[r2SCAN] Ca2BN2(N3) (space group R-3m): static dielectric constant = 8
[r2SCAN] Li₂ZnSiS₄ (space group I4̄, no. 82): static dielectric constant = 7
[r2SCAN+U] CdZrF6 (space group R-3): static dielectric constant = 6
[r2SCAN+D4] Lu(OH)Cl₂ (space group P2₁/m, no. 11): static dielectric constant = 7
[r2SCAN+rVV10] L-SbOF (space group Pnma, no. 62): static dielectric constant = 19
[PBE+U] RbPdCrF6 (space group F-43m): static dielectric constant = 7
[r2SCAN] Li₂MgSiO₄ (space group I4̄2m, no. 121): static dielectric constant = 6